Computed values

Zr-Ru-Zn compound Zr2RuZn in P4/mmm by PBEsol → density of states within about 0.2 eV of the Fermi energy 0.503 states/eV per atom, G_VRH 55.64 GPa, Hill Young's modulus EH 148.5 GPa, C11 235.8 GPa, C12 113.6 GPa, C13 118.8 GPa
Heusler Co2FeGe in Fm-3m, +1.6% uniaxial deformation along [111], cell otherwise fixed by LDA → density of states within about 0.2 eV of the Fermi energy 1.373 states/eV per atom, Fermi velocity averaged over the Fermi surface 1.883 10⁵ m/s, spin polarization around the Fermi energy -69.78 %, largest local magnetic moment (spin contribution) 2.686 μ_B
WMoRu5Cu in Amm2, on the lattice of WMoRu5Ag by r2SCAN → density of states within about 0.2 eV of the Fermi energy 0.794 states/eV per atom
Ta3In3Al2 in P-62m by vdW-DF3-opt2 → density of states within about 0.2 eV of the Fermi energy 0.531 states/eV per atom
AsAu2S4Zn in I-42m by SG4 → density of states within about 0.2 eV of the Fermi energy 0.385 states/eV per atom
TaW2MoCo2 in Fmm2 by r2SCAN → density of states within about 0.2 eV of the Fermi energy 0.824 states/eV per atom, orientationally averaged unscreened plasma frequency 3.120 eV, ⟨ρλ⟩ (orientational average) 13.71 10⁻¹⁶ Ω m²
V-Pd-Au compound VPd2Au in P4/mmm, -1.5% [100] uniaxial strain by PBEsol → density of states within about 0.2 eV of the Fermi energy 0.838 states/eV per atom, Fermi velocity averaged over the Fermi surface 4.327 10⁵ m/s, stress along the uniaxial loading direction (positive for tension) -4.122 GPa
Heusler FeCo2Sn in Fm-3m by PBEsol → density of states within about 0.2 eV of the Fermi energy 1.325 states/eV per atom, Fermi velocity averaged over the Fermi surface 1.902 10⁵ m/s, spin polarization around the Fermi energy -72.89 %, G_VRH 54.08 GPa, Hill Young's modulus EH 147.4 GPa, C11 214.8 GPa
AsPRu4Si2Sr2 in Amm2, -3% uniaxial deformation along [010], cell otherwise fixed by r2SCAN → density of states within about 0.2 eV of the Fermi energy 0.447 states/eV per atom, strain energy 14.90 meV/atom, stress along the uniaxial loading direction (positive for tension) -8.791 GPa
Pt-Ru compound PtRu3 in Pm-3m by LDA → density of states within about 0.2 eV of the Fermi energy 1.019 states/eV per atom, Fermi velocity averaged over the Fermi surface 6.031 10⁵ m/s
SbTe3 in P4/mmm by PBEsol (remark: doubtful) → density of states within about 0.2 eV of the Fermi energy 0.528 states/eV per atom, Fermi velocity averaged over the Fermi surface 12.26 10⁵ m/s
Mg-Zr-Au-Ag compound MgZrAuAg in F-43m by WC → density of states within about 0.2 eV of the Fermi energy 0.440 states/eV per atom, Fermi velocity averaged over the Fermi surface 5.046 10⁵ m/s